Simulation summary

carbon dangling bond back-bonded to three silicon atoms near the interface of SiO2 on the polar basal faces of 4H-SiC (model #2), 0.8 Å into the 4H-SiC from interface 2, the C face, (000-1), of 4H-SiC against SiO2, total charge 0, reaction: C• + H2 → C-H + H by RPBE (remark: one path at one site in one model; the same calculation in HSE06 missed its lab check) => IS energy referenced to the separated reactants, neutral dangling bond and gas-phase H2 1.35 eV, E_FS − E(DB⁰) − E(H2, gas) 1.19 eV, ΔE_rxn (separated reactants → separated products) 0.45 eV